Calculated properties

Compound, Symmetry, Method, Formation energy [eV/atom]
Ge4SnS3Te2, I4mm, PET-OMat-S (machine-learned potential), -0.1